DFT results

the (011) surface of non-polar orthorhombic (Pbcn) HfO2, with water at a chemical potential of -1.5 eV from a free molecule's energy at 0 K, lowest termination found by r2SCAN+rVV10 (remark: this method missed its lab check) -> surface energy 1.76 J/m²
(110) surface of rock salt (Fm-3m) GaN, bare, lowest termination found by r2SCAN+rVV10 (remark: not checked against measurements) -> surface energy 2.36 J/m²